(1 1 0) Y₈Ca surface (I4/mmm, tetragonal), 22.6 Å slab
functional: DFT-HSE06
density of states within about 0.2 eV of the Fermi level: 1.655 states/eV per atom

(1 1 0) CdCa₂As₂ surface (Cmc2₁, orthorhombic), 12.4 Å slab
functional: DFT-PBEsol
electron affinity: 2.54 eV

InLiP₂O₇ (P2₁, monoclinic), Mg(Li) center, on 1 of 6 sublattice sites
functional: DFT-HSE06
lattice constant a: 4.960 Å
lattice constant b: 7.078 Å
lattice constant c: 8.641 Å
mean distance from the doped site to its 4 nearest neighbours: 2.025 Å
change in volume per atom: 1.891 %

Mn2CoZn, (110) film, about 8 Å thick, with Mg for the outermost Zn
functional: DFT-HSE06
density of states within about 0.2 eV of the Fermi level: 0.284 states/eV per atom
spin polarisation near the Fermi level: -0.81 %
largest spin moment on one atom: 4.093 μB

stannite-type HgCu₂SiTe₄, Nb(Cu) center, on 1 of 8 sublattice sites
functional: DFT-HSE06
remark: doubtful: the moment doesn't fit the electron count, so bands are partly filled on this k-mesh
theoretical widest gap near the Fermi level: 0.229 eV
theoretical gap between filled and empty levels: 0.000 eV
net spin moment of the cell: 1.006 μB
largest spin moment on one atom: 0.752 μB

PtZrHfSe₆ (P3m1, trigonal), Sb(Se) center (site 6 of 6), on 1 of 24 sublattice sites
functional: DFT-HSE06
remark: doubtful: it includes the strain energy of another functional's geometry
substitution energy: 0.93 eV

ZnHgC₄N₄S₄ (P1, triclinic)
functional: mTASK
theoretical widest gap near the Fermi level: 3.512 eV
theoretical gap between filled and empty levels: 3.512 eV

Al₂Ga₃N₂P₃ (I-4m2, tetragonal)
functional: revPBE0
theoretical band gap: 1.45 eV

CrRu3 (P-6m2), (11-20) surface, 8.0 Å film
functional: DFT-r2SCAN
work function: 4.37 eV

(0 1 0) WTa₅ surface (Cmmm, orthorhombic), 13.8 Å slab
functional: vdW-DF
work function: 4.28 eV

(1 1 0) InAgPdRh surface (F-43m, cubic), 9.0 Å slab
functional: DFT-PBEsol
density of states within about 0.2 eV of the Fermi level: 0.417 states/eV per atom

PtTi₃O (I4/mcm, tetragonal), neutral V(O) center, 40-atom supercell
functional: DFT-PBEsol
density of states within about 0.4 eV of the Fermi level: 0.999 states/eV per atom

(0 1 0) Mo₄V surface (C2/m, monoclinic), 8.7 Å slab
functional: rev-vdW-DF2
theoretical band gap: 0.00 eV

Zr3B4 (Immm), neutral C interstitial, 35-atom cell, B-rich
functional: PET-OMAD-S (machine-learned potential)
defect formation energy: 0.13 eV

(0 0 1) B19 PtV surface, 9.5 Å slab
functional: DFT-PBEsol
theoretical band gap: 0.00 eV

IrRu4Ni3 (P2/m)
functional: DFT-HSE06
theoretical band gap: 0.00 eV